Computed values

At the WC level, TiPtNiZn [I-4m2, tetragonal] (uniaxial strain ∥ [100]: -1.5%) shows a mean Fermi velocity of 1.594 10⁵ m/s.

At the HSE06 level, BaCaAuGa [R3m, rhombohedral] (lattice parameters set to BaCaIrGa values) (remark: doubtful) shows a mean Fermi velocity of 3.455 10⁵ m/s.

At the rev-vdW-DF2 level, CsCl-type MnPd (+1.2% equibiaxial strain in (001)) (remark: not the ground state; doubtful) shows a mean Fermi velocity of 5.138 10⁵ m/s.

According to HSE06, HfZrMo₂ [Fm-3m, cubic] has a mean Fermi velocity of 5.138 10⁵ m/s.